Simulation summary

## aqueous SiH2F-H + OH⁻ reaction (Si-H bond broken), 3 additional explicit water molecules, 1 M etchant, associative mechanism
r2SCAN-D4/SMD//B3LYP-D4 results
remark: this method missed its lab check; the change with temperature is unreliable
log10 of the reaction rate per bond in 1/s from the Eyring equation at 80 °C with 1 M etchant: 7.1

## N2H4 adsorbate on chlorinated P2_1/c HfO2(-111), 2.3 terminal and 6.9 bridging Cl nm⁻², coverage 0.76 × 10¹⁴ cm⁻², molecular state
ωB97M-V//r2SCAN+rVV10 results
remark: not checked against measurements
ΔE_ads (negative means binding): -0.72 eV